## (100) PdN2O6 surface (space group P2_1/c, No. 14), a half-occupied layer of O termination above O
r2SCAN+rVV10 results
out-of-plane displacement of outer oxygen atoms (positive away from the slab centre): -0.05 Å

## (010) C4H3KN2O4 surface (space group C2/c, No. 15), O termination above C
r2SCAN+rVV10 results
out-of-plane displacement of outer oxygen atoms (positive away from the slab centre): -0.45 Å

## CuGa2O(SeO3)3 (space group Pmna), (010) surface, ending in half a plane of O over Se, Ga, 2 O, half a plane of O and O
DFT-r2SCAN results
out-of-plane displacement of outer oxygen atoms (positive away from the slab centre): -0.25 Å

## (0001) Mo2WSe6 surface (space group P-6m2, No. 187), Se termination above Mo, Se and Se
r2SCAN+rVV10 results
out-of-plane displacement of outer selenium atoms (positive away from the slab centre): 0.00 Å

## (001) AlCaSiN3 surface (space group P2_1, No. 4), 2 N termination above AlSi
DFT-r2SCAN results
out-of-plane displacement of outer nitrogen atoms (positive away from the slab centre): -0.16 Å

## (11-20) AlCdSbTe surface (space group R3m, No. 160), AlCdSbTe termination above AlCdSbTe
r2SCAN+rVV10 results
out-of-plane displacement of outer cadmium atoms (positive away from the slab centre): -0.46 Å
out-of-plane displacement of outer aluminum atoms (positive away from the slab centre): -0.63 Å
out-of-plane displacement of outer antimony atoms (positive away from the slab centre): 0.18 Å
out-of-plane displacement of outer tellurium atoms (positive away from the slab centre): 0.36 Å

## (011) AgPt2Ca2 surface (space group Immm, No. 71), a half-occupied layer of Ag termination above Pt
DFT-r2SCAN results
out-of-plane displacement of outer silver atoms (positive away from the slab centre): -0.13 Å

## LaSbTe (space group P4/nmm), (101) surface, ending in Te over Sb
r2SCAN+rVV10 results
out-of-plane displacement of outer tellurium atoms (positive away from the slab centre): 0.11 Å